First-principles data

Within MACE-MPA-0 (machine-learned potential), NiCoGeSi in P2₁ is found to have a frequency of the lowest Γ-point optical mode (negative values denote imaginary frequencies) of 129.3 cm-1.